First-principles data

Q: What does r²SCAN give for Pd7SnSb2Te2 [I4/mmm]?
A: The density of states at the Fermi energy is 0.36 per eV per atom.

Task: estimate the r²SCAN result for LiPdCd2 [#225].
Answer: density of states at the Fermi energy 0.32 per eV per atom